Calculated properties

formula  space group  system  theory  remark  calculated minimum direct band gap [eV]  experiment
Rb2AsCl5  I4mm  -  TASK  -  4.390  -
LuCuO2  R-3m  -  HSE06  -  4.133  -
BiGaO2S  P4mm  -  r2SCAN+rVV10  -  2.779  -
CdGa4P4Se  R3m  uniaxially strained by +1% along [0001], zero transverse strain  SCAN+rVV10  -  1.444  -
BaTiAs2O8  P-3m1  -  HSE06  -  4.301  -
SnSe2  R-3m  -  HSE06  -  1.246  SnSe2 (phase not stated): smallest direct gap 1.97 eV (single crystal, 77 K, allowed direct transitions, n-type, optical absorption)
LiClF2  P63/mmc  -  DD-r2SCANH  -  5.934  -
RbC2N2Br  C2/m  lattice parameters set to KC2N2Br values  HSE06  doubtful: the cell isn't fully relaxed  7.002  -
InGa3P2As2  P3m1  at p = 4 GPa  LDA  -  0.651  -
Ga7AlSe8  P3m1  -  B1WC  -  1.862  -
LiGaSeS  I212121  +1.5% biaxial strain in the (001) plane  LDA  -  2.383  -
NaTaN2  I-42d  -  PBEsol  -  2.839  -